[transition-state theory on HSE06-D3(BJ)//r²SCAN+rVV10] α-cristobalite SiO2(101) with 4.9 single silanols per nm², etch step (*O)3SiCl + HCl(g) + H2O(g) → (*O)2SiCl2 + *OH + H2O(g) (HCl breaking the Si-O back bond, with H2O as the proton's relay), 1.63 nm² cell (remark: r2SCAN+rVV10 missed its lab check on barriers; a higher saddle may lie on the way; a lower path may exist; a proton is already shared or passed in the adsorbed state): log10 of the forward rate constant (s⁻¹) at 25 °C, starting from the adsorbed reactant = -23.4, log10 of the forward rate constant (s⁻¹) at 250 °C, starting from the adsorbed reactant = -7.5, log10 of the forward rate constant (s⁻¹) at 600 °C, starting from the adsorbed reactant = 1.0